* Li2SnTeO6 [C2], element: Li, temperature: 600, vacancies: 2: PET-MAD, by classical dynamics log₁₀ of the lithium self-diffusion coefficient (or its upper limit) from molecular dynamics with a universal machine-learning potential at 600 K with 2% of Li sites vacant -6.52 cm²/s, log₁₀ σ_Li (ionic, 600 K, 2% of Li sites vacant, universal-potential MD, value or upper limit) -1.40 S/cm, activation energy for Li diffusion with 2% Li vacancies from MD with a universal potential 0.39 eV
* RbLiSc2O4 [R3m], element: Li, temperature: 600, vacancies: 2: PET-MAD, by classical dynamics (remark: an upper limit) log₁₀ of the lithium self-diffusion coefficient (or its upper limit) from molecular dynamics with a universal machine-learning potential at 600 K with 2% of Li sites vacant -6.39 cm²/s, log₁₀ σ_Li (ionic, 600 K, 2% of Li sites vacant, universal-potential MD, value or upper limit) -1.91 S/cm
* Li<sub>3</sub>ZnGaS<sub>4</sub> [Pc], element: Li, temperature: 600, vacancies: 2: PET-MAD, by classical dynamics log₁₀ of the lithium self-diffusion coefficient (or its upper limit) from molecular dynamics with a universal machine-learning potential at 600 K with 2% of Li sites vacant -5.52 cm²/s, log₁₀ σ_Li (ionic, 600 K, 2% of Li sites vacant, universal-potential MD, value or upper limit) -0.50 S/cm, activation energy for Li diffusion with 2% Li vacancies from MD with a universal potential 0.29 eV
* CsLiY<sub>2</sub>O<sub>4</sub> [R3m], element: Li, temperature: 600, vacancies: 2: PET-MAD, by classical dynamics log₁₀ of the lithium self-diffusion coefficient (or its upper limit) from molecular dynamics with a universal machine-learning potential at 600 K with 2% of Li sites vacant -5.13 cm²/s, log₁₀ σ_Li (ionic, 600 K, 2% of Li sites vacant, universal-potential MD, value or upper limit) -0.54 S/cm, activation energy for Li diffusion with 2% Li vacancies from MD with a universal potential 0.21 eV